Computed values

With HSE06 hybrid DFT, we obtain for triclinic C28H12F4I2N2 (P-1, triclinic) a computed min. direct gap of 2.53 eV, a computed E_gap with SO coupling of 2.47 eV and a computed spin-orbit-corrected direct band-gap energy of 2.48 eV.
With r²SCAN+rVV10, we obtain for monoclinic KAgSbBr5 (C2/c, monoclinic) a ⟨q_Bader⟩(K) of 0.87 e, a ⟨q_Bader⟩(Ag) of 0.49 e, a ⟨q_Bader⟩(Sb) of 1.43 e and a ⟨q_Bader⟩(Br) of -0.56 e.